TlMo2O2Cl7 [No. 59] / r2SCAN+U+rVV10 / electron mass (along b) 6.3 m_e
Rb3Na3CdBr8 [No. 166] / r2SCAN+rVV10 / electron mass (in the ab plane) 0.46 m_e / electron mass (along c) 0.52 m_e
C16H12Br2N4O [No. 43] / r2SCAN+rVV10 / electron mass (along c) 4.6 m_e / electron mass (along a) 16 m_e / electron mass (along b) 17 m_e
Cs2VOF4·H2O [No. 15] / r2SCAN+U / electron mass (at 8° from [10−1]) 4.7 m_e / electron mass (at 13° from [101]) 11 m_e
CsV2P5O16 [No. 7] / r2SCAN+U / electron mass (along b) 26 m_e / electron mass (along a) 31 m_e
Ag3Ga3SiSe8 [P-4] / r2SCAN+rVV10 / electron mass (in the ab plane) 0.16 m_e / electron mass (along c) 0.20 m_e
Ba5Yb8Zn4O21 [No. 87] / r²SCAN / electron mass (along c) 13 m_e
Rb2USe2S2 [No. 71] / r2SCAN+rVV10 / electron mass (along a) 1.3 m_e / electron mass (along b) 8.7 m_e